crystal  symmetry  case  functional  remark  result
CaCdO2  R-3m  -  r²SCAN  without LO-TO splitting  highest optical phonon frequency at Γ 468 cm-1
TaWSe$_2$Te$_2$  P3m1  under biaxial strain of +0.5% in the (0001) plane  rVV10  -  average volume per atom 25 Å³ per atom
NiCu$_3$Ag$_2$  P$\bar{3}$m1  -  GGA-PBEsol  -  ΔH$_f$ 0.1 eV/atom
La$_6$N$_4$SeS  C2/m  -  LDA  -  average volume per atom 20 Å³ per atom
MgCd$_4$O$_5$  I$\bar{4}$  -2.25% strain along the [001] axis, no transverse cell relaxation  PBEsol0+SOC  -  lowest ω$_{opt}$(Γ) (< 0 if imaginary) 83.21 cm-1
Be$_2$TeO  Cm  -  LDA  -  polycrystalline transverse sound velocity 2.513 km s⁻¹; Debye temperature from elastic wave velocities 332.4 K
VNiIrPt  Pmmm  -  r²SCAN  -  lowest ω$_{opt}$(Γ) (< 0 if imaginary) 99.72 cm-1
SbNbO$_4$  Cmc2$_1$  -  r²SCAN  -  maximum zone-centre phonon frequency ω$_{max}$ of the modelled cell 886.3 cm-1
Sr$_3$Lu$_4$O$_9$  R32  -  GGA-PBEsol  without LO-TO splitting  highest optical phonon frequency at Γ 668 cm-1
RhPtZnCd  Pmmm  constrained to the RhPtZnIn lattice  BLYP  doubtful  average v$_F$ 5.087 10⁵ m/s
MgPd$_2$Cu  Fm$\bar{3}$m  -  EAM (force field)  -  average volume per atom 16 Å³ per atom
WMnFeAl  F$\bar{4}$3m  -  GGA-PBEsol  -  near-Fermi-level density of states (DOS, window half-width ≈ 0.2 eV) 0.260 states/eV per atom; average v$_F$ 2.208 10⁵ m/s